Calculated properties

compound, space group, functional, result
LuCl3, No. 194, "r2SCAN+D4, averaged at 300 K", mean hole mass 1.92 mₑ
HgHCO3, No. 2, the Bethe-Salpeter equation (on r2SCAN's bands), binding energy of the lowest singlet exciton by the Bethe-Salpeter equation 1.110 eV; height of the first bright exciton above the lowest singlet 0.000 meV; separation of the lowest singlet from the first that isn't dark 0.000 meV; total oscillator strength of the first bright exciton 6.82 per nm³; best-polarised oscillator strength of the first bright exciton 20.5 per nm³; height of the lowest singlet exciton above the lowest triplet 736.3 meV